According to DFT-r2SCAN, HfNbCo3Ga (R3m) has a calculated band gap of 0.00 eV.